Simulation summary

At the DFT-HSE06 level, Cu on Mg's site in MgO (Fm-3m) (charge 0, spin 1/2, about D4h symmetry, nucleus: O with 5 Mg at 2.06 to 2.10 Å and 1 Cu at 2.16 Å, 2.16 Å from the atom with the most spin, mean of 4 alike) shows an atomic p spin population ρ_p (PAW sphere) of 0.019 electrons. According to DFT-HSE06, the (Sc(Al) + V(N)) complex in wurtzite aluminum nitride (P6_3mc, #186) (most favourable atomic arrangement for each defect charge) (remark: not checked against measurements) has a relaxation volume ΔV_rel of the 0 charge state of 4.6 Å3, a dE_f/dε for biaxial strain in the (001) plane, tension positive, q = 0 of -173 meV/%, a minimum ∂E_form/∂ε over orientations, uniaxial tension along [100] with lateral relaxation, charge state 0 of -98 meV/% and a strain derivative of the defect formation energy for uniaxial stress along [100] (tensile strain positive), charge state 0, maximum over defect orientations of -43 meV/%. At the r2SCAN+rVV10 level, TiO2 in the rutile structure with Ti partially replaced by La and W (2 and 1, respectively, in 16 formula units) (minimum-energy configuration among those examined, no residual stress, sp. gr. P1, rutile parent-cell axes (a ≤ b)) (remark: not checked against measurements; the rutile cell is partly reconstructed; the rutile cell can't hold a distortion that may lower it; undoped rutile TiO2 comes out much too soft; includes local shifts around the defects) shows an average polar displacement of Ti along a of 0.135 Å, an average polar displacement of Ti along b of 0.130 Å and an average polar shift of Ti in the c direction of 0.139 Å. According to optB86b-vdW on r2SCAN geometries, Rh diffusing by the vacancy mechanism in niobium nitride (NbN) (P-6m2, #187) (substituting for N, as a complex with a vacant N site) (remark: the same calculation in r2SCAN missed its lab check; an upper bound) has an activation energy of diffusion at a fixed vacancy concentration of 2.37 eV. At the PBEsol on HSE06 geometries level, Ge on Zr's site next to a vacancy of O in monoclinic ZrO2 (P21/c) (charge -1, spin 1/2, on the O site with 3 Zr at a mean 2.09 Å, about C1 symmetry) shows a total spin population on the Ge atoms of 0.41 electrons, a total spin population on the O atoms of 0.29 electrons and a total spin population on the Zr atoms of 0.31 electrons. According to r2SCAN + Landauer transport, Si at the Σ7 (321)[-111] symmetric tilt grain boundary in bcc W (substituting for W, 5.32 solute atoms per nm²) (remark: this method missed its lab check on pure metals' clean boundaries; the solute changed the boundary's structure; may not be converged) has a segregation-induced change in GB specific resistance of 0.45 fΩ m², a specific resistance (resistance × area) of 1.63 fΩ m², an electron reflection coefficient R (mean) of 57.5 % and a Landauer conductance per unit area of 0.3532 ×10¹⁵ S/m². According to harmonic transition-state theory on optB88-vdW//rev-vdW-DF2, the reaction Si2Cl6* → 2 SiCl3* on Si-terminated tetragonal MoSi2(112) precovered with 16.9 Si per nm² (1.24 nm² cell) (remark: the same calculation in rev-vdW-DF2 missed its lab check on clean surfaces' barriers; the surface itself rearranges; the layer rearranges into a lower form than its reference; the layer has a lower arrangement that the search missed; counts from the reactant's rearranged layer; a lower path, on which other bonds change too, may exist; DFT didn't follow the whole path; may be too fast, as any rise to the separated fragments isn't counted) has a log10 k_fwd (s⁻¹) at 200 °C of 4.9, a log10 k_fwd (s⁻¹) at 300 °C of 6.3 and a log10 k_fwd (s⁻¹) at 400 °C of 7.3. According to LAK on r2SCAN geometries, an H atom (neighbours Ga at 1.62 Å (which has 4 O), Zn at 1.93 Å (4 O); nearest O at 2.43 and 2.44 Å) at an O vacancy holding two H (charge 0; as two H on metals; the missing O was bonded to 2 Ga and 2 Zn; nearest metals Ga at 2.2 Å, Ga at 2.4 Å, Zn at 2.5 Å, Zn at 2.6 Å and Ga at 3.6 Å) in amorphous Ga-Zn oxide (Ga:Zn = 2:1) (remark: such values missed their lab check, which had only other elements; a learned potential made the glass) has a ²H quadrupole coupling C_Q (eQV_zz/h) of 0.069 MHz and an EFG asymmetry parameter η of 0.24. At the ωB97M-V/SMD//B3LYP-D4 level, the aqueous-phase oxidation of InCl2(H2O)-SbH2 (a model cluster for InSb) with Br2 at the In-Sb bond (with 3 extra water molecules treated explicitly, 1 mol L⁻¹ etchant, oxidation via a multistep mechanism) (remark: this method missed its lab check; rough, as its top isn't a saddle; the metal has fewer neighbors than in many solids, so may react far more easily than its film; the metal may hold too few waters; ωB97M-V's barriers on metals are below measured ones) shows a ΔE‡_elec(gas) contribution to ΔG‡ (25 °C) of -110.2 kJ mol⁻¹, an implicit solvation contribution to the free energy barrier at 25 °C of 61.3 kJ mol⁻¹, a zero-point vibrational energy (ZPVE) contribution to the Gibbs energy of activation at 25 °C of 8.3 kJ mol⁻¹, a thermal enthalpy part of the Gibbs energy barrier at 25 °C of 0.2 kJ mol⁻¹ and an entropic contribution (−TΔS‡) to the Gibbs free energy of activation at 25 °C of 59.1 kJ mol⁻¹. At the transition-state theory on RPBE with PBEsol's prefactor level, a single Cu adatom on Ta(110) with Ni in a quarter of its top layer (remark: not checked against measurements; the added element's arrangement is assumed; the prefactor is assumed, and may be tenfold off) shows a rate per path of the adatom exchange mechanism with a surface-layer atom at 25 °C of 0.36 s⁻¹, a rate per path of the adatom exchange mechanism with a surface-layer atom at 100 °C of 140 s⁻¹, a rate per path of the adatom exchange mechanism with a surface-layer atom at 250 °C of 120000 s⁻¹ and a rate per path of the adatom exchange mechanism with a surface-layer atom at 400 °C of 5.3e+06 s⁻¹. According to harmonic transition-state theory on rev-vdW-DF2, the reaction SiH2Cl2* → SiH2Cl* + Cl* on Si-terminated TaSi2(10-12) precovered with 7.9 Br per nm² (1.53 nm² cell) (remark: this method missed its lab check on clean surfaces' barriers; the layer has a lower arrangement that the search missed; the surface itself rearranges; the layer rearranges into a higher form than its reference, and a lower one may exist; may include a further rebuilding of the surface; only an estimate, as no saddle converged) has a log10 of the probability of reaction per impinging gas molecule at 300 °C, provided the layer does not block it of -22.4. According to rev-vdW-DF2//r2SCAN+rVV10, the reaction Co(HCOO)2* → Co(HCOO)2(g) at the added Co atom (originally bonded to 3 Co) on adatom on Co(0001) (surface area of 1.31 nm² per cell) (remark: not checked against measurements; a state may be metastable) has an energy to desorb the etch product of 3.26 eV. According to HSE06 on r2SCAN geometries, a Ga atom (neighbours O at 1.86, 1.87, 1.96 and 2.18 Å; H at 1.55 Å; nearest metal Ga at 2.77 Å; 1.55 Å from the defect) at interstitial H (charge -1; as H on metal; nearest metals Ga at 1.6 Å, Ga at 2.1 Å, Ga at 2.5 Å, Ga at 3.0 Å and Ga at 3.7 Å) in amorphous Ga-Zn-O with Ga:Zn = 5:1 (remark: such values missed their lab check; a learned potential made the glass; usually not the lowest form at this charge; includes a lasting rearrangement of the glass) has a NQCC C_Q for Ga-71 of -26.7 MHz and an EFG asymmetry parameter η of 0.36. At the DFT-r2SCAN level, Si on In's site next to a vacancy of In in zinc-blende InP (F-43m) (charge -1, C1 symmetry, atom: the defect's Si, with 4 P as neighbours) (remark: a nearby empty level may soften the modes too much) shows an Einstein wavenumber ν̃_E in the stiffest direction with the remaining atoms held fixed of 365 1/cm, a ν̃_E (intermediate-stiffness axis, all other atoms fixed) of 326 1/cm and a lowest principal Einstein frequency of the atom with the rest of the lattice held fixed of 323 1/cm. According to r2SCAN ΔSCF on r2SCAN+rVV10 geometries, an Ir atom (bonded to 5 C, and to 3 Ir of the surface) of intact adsorbed (1,5-cyclooctadiene)(ethylcyclopentadienyl)iridium on bare Ir(111) (coverage 0.63 per nm²) (remark: its lab check passed, but had no case like this; partly dissociated, with a bond stretched by over 18%; less sure for a transition metal in a compound) has an Ir 4f7/2 BE (vs. E_F, one-point calibration to experiment) of 60.83 eV, an Ir 4f7/2 BE shift from the substrate signal of 0.02 eV, an Ir 4f7/2 CLS in the initial-state approximation, relative to the substrate peak of -0.40 eV and an Ir 4f7/2 final-state shift vs. the substrate line of 0.42 eV. At the PBEsol on HSE06 geometries level, the (Cd(Ga) + Mg(Ga)) complex in wurtzite gallium nitride (charge -1, spin 1/2, about Cs symmetry, nucleus: Ga with 4 N at 1.93 to 1.96 Å, 5.12 Å from the atom with the most spin, mean of 2 alike) shows a nuclear quadrupole coupling constant (NQCC) of gallium-69 of 4.55 MHz and an integrated spin magnetization in the atom's Voronoi volume of 0.003 electrons.